Calculations on monoclinic RhAu$_{2}$Bi$_{4}$ (C2/m) with r²SCAN+rVV10 yield an orbital-resolved DOS at E$_{F}$ for Rh 4d (eV⁻¹ per Rh atom) of 0.55, an orbital-resolved DOS at E$_{F}$ for Au 5d (eV⁻¹ per Au atom) of 0.098, an orbital-resolved DOS at E$_{F}$ for Bi 6s (eV⁻¹ per Bi atom) of 0.040 and an orbital-resolved DOS at E$_{F}$ for Bi 6p (eV⁻¹ per Bi atom) of 0.53.
Calculations on FrAl(NH2)4 (P4/n) with r²SCAN+rVV10 yield an ab-plane hole mass of 12 m0 and a c-axis hole effective mass of 4.0 m0.
With r²SCAN+rVV10, we obtain for triclinic ZnSb$_{4}$(NH$_{3}$)$_{6}$S$_{7}$ (P$\bar{1}$) a principal EFG component V$_{zz}$ at the Zn site of 0.71 ×10²¹ V/m², an asymmetry parameter of the electric field gradient at Zn of 0.70, a Zn quadrupolar coupling magnitude of 2.10 MHz and a highest nuclear quadrupole resonance frequency of zinc of 0.585 MHz.
With r2SCAN, we obtain for tetragonal Nb$_{9}$Ni$_{4}$Ge (I4/mcm) a reflectance at 450 nm of 60 %, a reflectance at 550 nm of 61 %, a reflectance at 633 nm of 63 % and a reflectance at 650 nm of 64 %.